## HfCuIn (Immm)
BLYP results
density of states within about 0.2 eV of the Fermi level: 0.750 states/eV per atom

## TiTeH$_{2}$ (R$\bar{3}$m), lattice parameters set to HfTeH$_{2}$ values
rVV10 results
density of states within about 0.2 eV of the Fermi level: 0.192 states/eV per atom

## SnIn2Se2Te2 (R3m)
r2SCAN+rVV10 results
density of states within about 0.2 eV of the Fermi level: 0.224 states/eV per atom

## Pt$_{6}$AuSb (Fm$\bar{3}$m)
SCAN results
density of states within about 0.2 eV of the Fermi level: 0.798 states/eV per atom

## AlB$_{3}$P$_{2}$Sb$_{2}$ (Cmm2)
optPBE-vdW results
density of states within about 0.2 eV of the Fermi level: 0.023 states/eV per atom

## TiGe (Pnma), on the lattice of ZrGe
v2-sregTM results
density of states within about 0.2 eV of the Fermi level: 0.458 states/eV per atom

## Ge3C (R-3m)
rVV10 results
density of states within about 0.2 eV of the Fermi level: 0.125 states/eV per atom

## cubic perovskite BaMoO$_{3}$ (Pm$\bar{3}$m), (001) biaxial strain, ε = +3.6%
TPSS results
density of states within about 0.2 eV of the Fermi level: 0.437 states/eV per atom
energy relative to the unstrained cell: 33.36 meV/atom
mean in-plane stress, positive in tension: 10.99 GPa

## SnPt3Ge2 (P6/mmm)
MS0 results
remark: doubtful
density of states within about 0.2 eV of the Fermi level: 0.663 states/eV per atom

## Hf$_{2}$TiCN$_{2}$ (Imm2)
HISS results
density of states within about 0.2 eV of the Fermi level: 0.234 states/eV per atom

## AgCu$_{2}$I$_{4}$ (P$\bar{4}$2m), (001) biaxial strain, ε = +1.2%
r2SCAN+SOC results
remark: doubtful: the average over energy may be far from the value at the Fermi level itself, and can even change the other way
density of states within about 0.2 eV of the Fermi level: 0.686 states/eV per atom

## In$_{2}$Ga$_{3}$P$_{3}$Bi$_{2}$ (R3m)
rMS-RPBEl results
density of states within about 0.2 eV of the Fermi level: 0.144 states/eV per atom